{"compound": "amorphous Si3N4 with 4.3×10¹⁴ cm⁻² NH2 and 4.3×10¹⁴ cm⁻² NH", "system": "bis(ethylcyclopentadienyl)ruthenium adsorbed on a full inhibitor layer of hexafluoroacetylacetone (enol) (bound by Hhfac + NH2* → C5HO2F6* + NH3; 1.7 per nm²), less one molecule per cell,, 1.16 nm² supercell, gas pressure 10 Pa", "method": "transition-state theory on optB88-vdW//r2SCAN+rVV10", "remark": "not checked against measurements; one patch of a glass that a learned potential made; the slab has a lower form; with estimated vibrations", "log10 of the equilibrium fractional coverage by the intact molecule at 250 °C, ignoring reactions": -0.9}
{"compound": "non-crystalline SiO2 with 4.1 surface OH groups per square nanometer", "system": "dimethylbis(methylcyclopentadienyl)hafnium adsorbed on a full inhibitor layer of bis(dimethylamino)dimethylsilane (bound by SiMe2(NMe2)2 + H* → SiC4H12N* + C2H7N; 2.1 per nm²), 1.45 nm² supercell, gas pressure 10 Pa", "method": "transition-state theory on optB88-vdW//r2SCAN+rVV10", "remark": "not checked against measurements; one patch of a glass that a learned potential made; the slab has a lower form; with estimated vibrations", "log10 of the equilibrium fractional coverage by the intact molecule at 250 °C, ignoring reactions": -3.7}
{"compound": "clean ruthenium (0001) surface", "system": "RuO4 adsorbed on a full inhibitor layer of CF3COOH (bound by CF3COOH → C2O2F3* + ½ H2; 6.3 per nm²), less one molecule per cell,, 1.57 nm² supercell, gas pressure 10 Pa", "method": "transition-state theory on rev-vdW-DF2//r2SCAN+rVV10", "remark": "not checked against measurements; it binds more strongly between the inhibitors; with estimated vibrations", "log10 of the equilibrium fractional coverage by the intact molecule at 250 °C, ignoring reactions": -10.5}